Simulation summary

rev-vdW-DF2 gives NH2NH* dissociation to NHNH* and H* on the Mo/N termination of β-Mo2N(001) a N-H bond length in the transition state (breaking bond) of 1.38 Å, a transition-state imaginary-mode wavenumber with immobile slab atoms, sign dropped of 1229 cm^-1, a Bader charge on the adsorbate in the transition state (net) of -0.73 e and a ZPE(TS) − ZPE(reactant state) of -0.18 eV.